| Formula | Space group | Case | Theory | Result |
|---|---|---|---|---|
| cesium tetrathioarsenate | Pnma, No. 62 | S_i, at the chemical potential limit most favorable to the defect | r2SCAN+rVV10 with HSE06 band edges | defect formation energy ΔHD,q (q = +2, EF = EV) -0.75 eV; defect formation energy ΔHD,q (q = +1, EF = EV) -0.37 eV; defect formation energy ΔHD,q (q = 0, EF = EV) 0.25 eV; defect formation energy ΔHD,q (q = -1, EF = EV) 3.33 eV; defect formation energy ΔHD,q (q = -2, EF = EV) 6.47 eV |
| monoclinic zirconium dioxide | P21/c, No. 14 | Sc_Zr-Ta_Zr pair | HSE06 hybrid DFT | total magnetisation (charge state +2) 2 Bohr magnetons; total magnetisation (charge state +1) 1 Bohr magnetons; total magnetisation (charge state 0) 0 Bohr magnetons; total magnetisation (charge state -1) 1 Bohr magnetons |
| MnFeGe | P-3m1, No. 164 | - | r2SCAN meta-GGA | μ0M 0.50 T; spin polarisation at the Fermi level 23 % |
| SrBiO2Br | Cmcm, No. 63 | (010)-oriented surface, Br-terminated, with Sr beneath | r2SCAN meta-GGA | scalar surface stress ½ Tr f (positive if tensile) -0.2 N/m |